Compound & Symmetry & System & Functional & Fe-57 chemical isomer shift [mm/s] \\
\hline
CoFe$_{3}$Nb$_{2}$ & P6$_{3}$/mmc, hexagonal & element: Fe & r2SCAN, calibrated & -0.22 \\